First-principles data

amorphous InGaZnO4 of low density (5.53 g/cm³), Ga atom (bonded to 4 O at 1.82 to 1.87 Å) (the 3rd highest in coupling of 3 such), defect-free, quenched sample 1 | r2SCAN with semicore states (remark: such values missed their lab check; a learned potential made the glass) | quadrupole interaction constant C_Q of the ⁷¹Ga nucleus: 13.8 MHz